Calculated properties

| Formula | Symmetry | System | Theory | Calculated electronic band gap [eV] | observed |
|---|---|---|---|---|---|
| YMoN3 | P21/m | - | HSE06 | 2.27 | - |
| silver(II) sulfate(100) | I-4 | 5.9 Å film | HSEsol | 0.00 | - |
| BaPdInSn2 | I4mm | (100) surface, 9.7 Å film | HSE06 | 0.00 | - |
| AgZn2TlS4 | I-42m | - | PBEsol | 0.39 | - |
| BaCu8P4 | P-1 | (100) surface, 15.1 Å film | r2SCAN | 0.00 | - |
| TlHBr2 | - | (100) slab, about 7 Å thick (on the ordered crystal's own axes) | HISS+SOC | 3.57 | - |
| Al5NP4 | Imm2 | - | HSE06@PBE | 1.29 | - |
| LaRuIrP2 | I-4m2 | - | HISS | 0.00 | - |
| ordered Ba1.5Ca0.5AuO2Cl | Pm | - | HSE06 | 3.58 | - |
| scrutinyite (lead dioxide) | - | (010) surface, 8.9 Å film | r2SCAN | 0.58 | bulk PbO2 (β, P42/mnm): optical gap 1.7 eV |
| FeBiO4 | I41md | (110) surface, 9.7 Å film | HSE06 | 0.84 | - |
| La8Zn(110) | I4/mmm | 15.1 Å film | r²SCAN+SOC | 0.00 | - |
| LaRu2GeN | Cmcm | (100) surface, 5.9 Å film | HSE06 | 0.00 | - |
| Y2ScGaN4 | C2/m | (010) surface, 8.1 Å film | HISS+SOC | 2.28 | - |
| Pt2Au(0001) | P-3m1 | 7.0 Å film | HSE06 | 0.00 | - |
| Ta3W3Mo | R3m | - | HSE06 | 0.00 | - |